Simulation summary

HSE06-D3(BJ) on r2SCAN+rVV10 geometries predicts that a bilayer of H-WSTe (S-W-Te from the bottom) on MoSe2 midway between AbA BcB and AbA CaC stacking (stacking notation starts at the bottom, capitals mark anions, common in-plane lattice imposed on the layers) (remark: not checked against measurements; sensitive to the layer spacing, which this method didn't relax) has an energy relative to AbA BcB stacking of 34.37 meV per unit cell. LDA gives a bilayer of MoSSe (Se-Mo-S from the bottom) on MoSSe (S-Mo-Se from the bottom) in AbA AbA stacking (sites lettered from the bottom, anions in capitals) (remark: not checked against measurements) an energy relative to AbA BcB stacking of 64.85 meV per unit cell and an interlayer spacing between the facing atomic planes of 3.819 Å.